Calculated properties

Crystal, Symmetry, Method, Bulk modulus [GPa]
ScIn2AlO6, Cm, MACE-MPA-0 (machine-learned potential), 120